compound	space group	system	functional	remark	result
CuS2Zn	P3m1	P atom occupying a S lattice site (next to 1 Cu and 3 Zn), doped with 5.56% phosphorus and biaxially strained by +2% in the (0001) plane	PBEsol	-	density of states within about 0.4 eV of the Fermi level 0.555 states/eV per atom
Al2AsGaP2	Imm2	(010) face, 3.9 Å slab	RPBE+D3	-	electron affinity 3.4 eV
YAlO3	R-3c	(11-20) surface, 5.3 Å film	r2SCAN	-	surface energy 1.4 J/m²
GaO3Y	R32	neutral Ga-on-Y antisite, 40-atom supercell	HSE06	-	calculated widest gap near the Fermi level 4.628 eV; calculated gap between filled and empty levels 4.628 eV
cubic Ag2O	Pn-3m	(111) surface, 10.9 Å film	WC	-	ionization energy 5.1 eV
GaO3Sc	R32	-	r2SCAN	-	formation energy -2.9 eV per atom
CsCl-type CsI	Pm-3m	neutral I interstitial, 32-atom supercell	HSE06	doubtful	net spin moment of the cell 1 μB
AgPS3	C2/m	(110) face, 5.7 Å slab	HSE06@PBE	-	electron affinity 3.7 eV
CHfMo	P3m1	(11-20) face, 4.7 Å slab	PBEsol	-	density of states within about 0.2 eV of the Fermi level 0.612 states/eV per atom
ordered Hf0.5Ti0.5Si	Pmc21	(010) face, 10.3 Å slab	LDA	-	calculated band gap 0.0 eV
Ge2SSe	P21/m	sheet, 3 layers	HSE06@PBE	-	electron affinity 3.4 eV
ZrTi3N4	Cmmm	O substituting for N (next to 5 Ti and 1 Zr), 1 in 16	MACE-MPA-0 (machine-learned potential)	-	substitution energy -1.8 eV